Computed values

When polar orthorhombic ZrO2 (space group Pca2_1) with 3.12% of the cations replaced by Zn and 3.12% by W (σ = 0, Zr30ZnWO64 SQS (one configuration), homogeneous P reversal through P4_2/nmc) is calculated with r2SCAN (remark: not checked against measurements), the polarisation switching barrier is 32.7 meV per formula unit, the energy difference between the reversed and initial states at fixed dopant positions is -1.3 meV per formula unit and the spontaneous polarization P_s (half the switched charge along c) is 50.0 μC cm⁻².